DFT results

According to r2SCAN+rVV10, the reaction C5H13O3Si* + H2 → C5H14O3Si + H* at a full inhibitor layer of trimethoxy(propyl)silane (bound by Si(nPr)(OMe)3 + H* → SiC5H13O2* + CH4O; 1.6 per nm²) on amorphous Ta2O5 with 4.7 OH/nm² (supercell area of 1.27 nm²) (remark: one patch of a glass that a learned potential made; the slab has a lower form) has a d_H-Ta (new bond, product state) of 1.83 Å.